{"compound": "gas-phase dissociative electron attachment e⁻ + WCp(CO) → WCp⁻ + CO", "method": "PBE0-D3(BJ)//ωB97X-D3(BJ)", "remark": "not checked against measurements; a ground state's spin is unsure", "thermochemical threshold at 0 K [eV]": 1.89}
{"compound": "gadolinium- and germanium-doped Pca2_1 HfO2 with the two dopants on 12.5% and 6.25% of the cation sites respectively and 3.12% of the O sites vacant for charge compensation", "system": "fully relaxed (zero stress), one Hf26Gd4Ge2O62 SQS realization, single ferroelectric domain, Voigt axes 1 ∥ long lattice vector and 3 ∥ P counted from fluorite", "method": "r²SCAN+rVV10", "remark": "not checked against measurements", "33 component of the piezoelectric stress tensor e [C m⁻²]": -0.70, "31 component of the piezoelectric stress tensor e [C m⁻²]": -0.22, "32 component of the piezoelectric stress tensor e [C m⁻²]": -0.74, "15 component of the piezoelectric stress tensor e [C m⁻²]": 0.25, "24 component of the piezoelectric stress tensor e [C m⁻²]": 0.95}
{"compound": "gaseous TiCl3(OH)", "system": "name: trichloro(hydroxo)titanium", "method": "ωB97X-D3(BJ)", "r(Ti-Cl) (center to ligand) [angstrom]": 2.175, "d(Ti–O) [angstrom]": 1.746, "smallest ∠(Cl–Ti–Cl) [degrees]": 109, "θ_max(Cl–Ti–Cl) [degrees]": 110, "smallest angle between Ti–Cl and Ti–O bonds at the same Ti atom [degrees]": 109, "largest Cl–Ti–O bond angle [degrees]": 110}
{"compound": "near-interface Ge dangling bond with two Si and one Ge back-bonds at SiO2 on strain-relaxed Si0.25Ge0.75(001)", "system": "0.9 Å from interface 1 on the Si0.25Ge0.75 side", "method": "TASK", "remark": "one site in one model; the same calculation in HSE06 failed its lab check on Si and SiC", "Hubbard U of the defect level, U_eff, with q = 0 as the middle charge state [eV]": 0.74}